interstitial O defect in the near-interface region of an amorphous Al2O3/bixbyite In2O3(001) stack, 2.7 Å inside amorphous Al2O3 from interface 2, 1×Al + 1×In + 1×O bonding in charge state +2, 2×Al + 2×In in charge state -2 | TASK (remark: one site in one model; the defect moves or rebonds away from this site; not converged with the cell's size; its depth differs with its charge; the same calculation in HSE06 missed its lab check) | defect effective U parameter centered on charge state 0: 1.16 eV
O_i point defect near the interface of a-HfO2 on a-In2O3, distance to interface 2 = 5.0 Å, in a-In2O3, local coordination 2 In + 1 O at q = +2, 3 In at q = -2 | DFT-r2SCAN (remark: one site in one model; includes a wider rearrangement of the stack; the defect moves or rebonds away from this site; not converged with the cell's size; the same calculation in HSE06 missed its lab check) | defect effective U parameter centered on charge state -1: -0.47 eV
arsenic vacancy near the interface of (110)-oriented GaAs with HfO2, IF 1, upper (110) GaAs face against HfO2, depth 3.1 Å in GaAs, NN: 4 Ga | HISS (remark: one site in one model; the defect moves or rebonds away from this site; not converged with the cell's size; the same calculation in HSE06 missed its lab check) | defect effective U parameter centered on charge state -2: -0.66 eV
nitrogen vacancy near the interface of (1-100)-oriented GaN with Si3N4, 4.4 Å into the GaN from interface 2, site bonded to 4 Ga | HISS (remark: one site in one model; the same calculation in HSE06 missed its lab check) | defect effective U parameter centered on charge state 0: 0.08 eV
missing N atom near the interface of amorphous Al2O3 with amorphous Si3N4, 4.1 Å deep in the a-Si3N4 layer measured from interface 2, bonded to 2 Si | HISS (remark: one site in one model; its rebonding leaves an atom further out short of a bond; not converged with the cell's size; the same calculation in HSE06 missed its lab check) | defect effective U parameter centered on charge state +2: -0.66 eV
a Ga vacancy near the interface of SiO2 on the polar faces of GaN, 6.0 Å into the GaN from interface 1, the Ga face, (0001), of GaN against SiO2, at a site bonded to 4 N | HISS (remark: one site in one model; the defect moves or rebonds away from this site; the same calculation in HSE06 missed its lab check) | defect effective U parameter centered on charge state +1: -0.47 eV | defect effective U parameter centered on charge state 0: 0.69 eV
O-vacancy defect near the Hf0.5Zr0.5O2(100) (orthorhombic)/Al2O3 (amorphous) interface, 0.1 Å into the orthorhombic Hf0.5Zr0.5O2 from interface 2, at a site bonded to 1 Al + 1 Hf + 1 Zr | DFT-HSE06 (remark: one site in one model; this method missed its lab check) | defect effective U parameter centered on charge state +1: -0.67 eV
O vacancy near the interface of SiO2 on Si3N4 (model 2), 4.2 Å deep in the a-SiO2 layer measured from interface 1, bonded to 2 Si | TASK (remark: one site in one model; the same calculation in HSE06 missed its lab check) | defect effective U parameter centered on charge state +1: -3.57 eV
N_O defect near the interface between amorphous Al2O3 and the amorphous InGaZnO4 beneath it, 2.6 Å deep in the a-Al2O3 layer measured from interface 2, bonded to 2 Al | HISS (remark: one site in one model; its depth differs with its charge; the same calculation in HSE06 missed its lab check) | defect effective U parameter centered on charge state 0: 1.02 eV
O interstitial in amorphous In-Ga-Zn-O (In:Ga:Zn = 3:1:1), at a site where it relaxes in charge state 0 to a peroxide ion, with O–In bonds of 2.26, 2.29 and 2.31 Å on one O and 2.27 and 2.28 Å on the other | DFT-r2SCAN (remark: a learned potential made the glass; not checked against measurements, and a related check on crystals missed; a single hole may be bound too weakly; one site in one model; includes a lasting rearrangement of the glass) | effective U parameter (correlation energy): -0.23 eV
missing germanium atom near the interface of pseudomorphic Si0.5Ge0.5 on Si(001), 2.1 Å into the Si0.5Ge0.5 from interface 1, site bonded to 4 Si | DFT-HSE06 (remark: one site in one model; a nearby site is lower; a lower state of another sort isn't counted; not converged with the cell's size; this method missed its lab check) | defect effective U parameter centered on charge state -1: 0.00 eV
Al on Si's site near the interface of SiO2 on the polar faces of Al0.25Ga0.75N, 5.7 Å into the amorphous SiO2 from interface 2, the N face, (000-1), of Al0.25Ga0.75N against SiO2, at a site bonded to 4 O | DFT-HSE06 (remark: one site in one model; this method missed its lab check) | defect effective U parameter centered on charge state 0: 0.23 eV
O_i point defect near the interface of a-HfO2 on a-SiO2, 3.4 Å inside a-HfO2 from interface 2, coordinated by 2 O (q = +2) or 4 Hf (q = -2) | HISS (remark: one site in one model; includes a wider rearrangement of the stack; the defect moves or rebonds away from this site; the same calculation in HSE06 missed its lab check) | defect effective U parameter centered on charge state -1: -1.13 eV
O interstitial in amorphous In-Ga-O (In:Ga = 3:1), site whose relaxed q = 0 state is a peroxy group, bonds in Å: first O to Ga 2.07, In 2.25 and In 2.61, second O to In 2.05 and 2.19 | DD-PBE0 (remark: a learned potential made the glass; not checked against measurements, and a related check on crystals missed; a single hole may be bound too weakly; one site in one model; includes a lasting rearrangement of the glass; a lower form of another sort isn't counted) | effective U parameter (correlation energy): -0.46 eV
interstitial Ge defect in the near-interface region of a HfO2/SiO2/Si0.75Ge0.25(001) stack with the Si0.75Ge0.25 strained to match Si, 7.0 Å into the Si0.75Ge0.25 from interface 4, the lower (001) face of Si0.75Ge0.25 against SiO2, bonded to 2 Ge + 4 Si at charge +2, bonded to 3 Si at charge -2 | TASK (remark: one site in one model; not converged with the cell's size; the same calculation in HSE06 missed its lab check) | defect effective U parameter centered on charge state -1: 0.28 eV
interstitial O near the interface of amorphous HfO2 on amorphous InGa3Zn2O8, 1.1 Å into the amorphous InGa3Zn2O8 from interface 1, bonded to 1 Hf + 1 O at charge +2, bonded to 1 Ga + 1 Hf + 1 In at charge -2 | HISS (remark: one site in one model; the same calculation in HSE06 missed its lab check) | defect effective U parameter centered on charge state +1: -0.22 eV
N_O defect near the interface between amorphous SiO2 and the amorphous InGaZnO4 beneath it, 5.5 Å deep in the a-SiO2 layer measured from interface 1, bonded to 2 Si | TASK (remark: one site in one model; includes a wider rearrangement of the stack; not converged with the cell's size; an unsure charge correction; the same calculation in HSE06 missed its lab check) | defect effective U parameter centered on charge state +4: -0.48 eV | defect effective U parameter centered on charge state +3: 1.23 eV | defect effective U parameter centered on charge state +2: 0.03 eV
nitrogen vacancy near the interface of (0001)-oriented GaN with Al2SiO5, 3.5 Å inside GaN from its N-polar (000-1) interface with Al2SiO5 (interface 2), bonded to 4 Ga | HISS (remark: one site in one model; not converged with the cell's size; an unsure charge correction; the same calculation in HSE06 missed its lab check) | defect effective U parameter centered on charge state +2: -0.24 eV | defect effective U parameter centered on charge state +1: 2.54 eV
As-vacancy defect near the interface of pseudomorphically strained Al0.25Ga0.75As on GaAs(001), at a depth of 5.0 Å in the Al0.25Ga0.75As from interface 1, with 1 Al + 3 Ga as nearest neighbors | TASK (remark: one site in one model; includes a wider rearrangement of the stack; the same calculation in HSE06 missed its lab check) | defect effective U parameter centered on charge state +1: 1.15 eV | defect effective U parameter centered on charge state 0: -0.02 eV
N at the O site near the Al0.25Ga0.75N(0001) interface with Al2O3 on top, amorphous Al2O3 on Al0.25Ga0.75N(000-1) (N face), interface no. 2, 1.1 Å from the interface into the Al2O3, site with 3 Al nearest neighbours | DFT-HSE06 (remark: one site in one model; this method missed its lab check) | defect effective U parameter centered on charge state 0: 1.21 eV
C at an interstitial site near the interface between (1-100)-oriented 4H-SiC and its SiO2 overlayer, in amorphous SiO2, 5.7 Å from interface 1, coordinated by 1 O and 1 Si in charge state +2 and by 1 O and 2 Si in charge state -2 | HISS (remark: one site in one model; includes a wider rearrangement of the stack; its depth differs with its charge; the same calculation in HSE06 missed its lab check) | defect effective U parameter centered on charge state +1: 0.21 eV
Ga_As substitutional defect near the Al2O3/In0.5Ga0.5As(001) interface (cation-terminated In0.5Ga0.5As face), distance into In0.5Ga0.5As from interface 1 of 2.6 Å, interface 1 being the upper (001) face of In0.5Ga0.5As with cation termination, against Al2O3, neighbours 2 Ga + 2 In | TASK (remark: one site in one model; includes a wider rearrangement of the stack; not converged with the cell's size; its depth differs with its charge; the same calculation in HSE06 missed its lab check) | defect effective U parameter centered on charge state +1: -0.72 eV | defect effective U parameter centered on charge state 0: 1.34 eV
interstitial hydrogen near the interface between HfSiO4 and Si(001), 0.1 Å into the amorphous HfSiO4 from interface 2, the lower (001) face of Si against HfSiO4, bonded to 2 Si at charge +1, bonded to 1 Si at charge -1 | TASK (remark: one site in one model; the same calculation in HSE06 missed its lab check) | defect effective U parameter centered on charge state 0: -0.10 eV
V_As near the Al2O3/InAs(001) interface (In-terminated InAs), interface 1 (Al2O3 on the upper cation-terminated (001) face of InAs), 5.1 Å into InAs, bonded to 4 In | DFT-HSE06 (remark: one site in one model; this method missed its lab check) | defect effective U parameter centered on charge state 0: -0.20 eV | defect effective U parameter centered on charge state -1: 0.56 eV